Within DD-RSH-CAM, sulfur (S) [R-3] is found to have a calculated excess of the least direct gap over the band gap by DD-RSH-CAM of 0.13 eV. AuScS₂ (gold scandium sulfide) [R-3m] was studied in DD-RSH-CAM with spin-orbit coupling, where its calculated excess of the least direct gap over the band gap by DD-RSH-CAM equals 0.98 eV. InSbF₆ [R-3] was studied in DD-RSH-CAM with spin-orbit coupling, where its calculated excess of the least direct gap over the band gap by DD-RSH-CAM equals 0.32 eV. Within DD-RSH-CAM with spin-orbit coupling, AgCd₂AlTe₄ (silver cadmium aluminum telluride) [I-4] is found to have a calculated excess of the least direct gap over the band gap by DD-RSH-CAM of 0.00 eV. Within DD-RSH-CAM with spin-orbit coupling, CuZn₂GaTe₄ (copper zinc gallium telluride) [I-42m] is found to have a calculated excess of the least direct gap over the band gap by DD-RSH-CAM of 0.02 eV. CuAl₂AsSe₂ [I-4m2] was studied in DD-RSH-CAM with spin-orbit coupling, where its calculated excess of the least direct gap over the band gap by DD-RSH-CAM equals 0.00 eV. double perovskite lanthanum magnesium titanate was studied in DD-RSH-CAM with spin-orbit coupling, where its calculated excess of the least direct gap over the band gap by DD-RSH-CAM equals 0.00 eV. NbSb₃O₇ [P-1] was studied in DD-RSH-CAM with spin-orbit coupling, where its calculated excess of the least direct gap over the band gap by DD-RSH-CAM equals 0.05 eV. tetragonal cesium azide was studied in DD-RSH-CAM with spin-orbit coupling, where its calculated excess of the least direct gap over the band gap by DD-RSH-CAM equals 0.01 eV. MgPdF6 [Fm-3m] was studied in DD-RSH-CAM with spin-orbit coupling, where its calculated excess of the least direct gap over the band gap by DD-RSH-CAM equals 0.00 eV. Within DD-RSH-CAM with spin-orbit coupling, CsPaO₃ (cesium protactinium oxide) [Pm-3m] is found to have a calculated excess of the least direct gap over the band gap by DD-RSH-CAM of 0.35 eV. InAlP₂ (indium aluminum phosphide) [P-4m2] was studied in DD-RSH-CAM with spin-orbit coupling, where its calculated excess of the least direct gap over the band gap by DD-RSH-CAM equals 0.22 eV.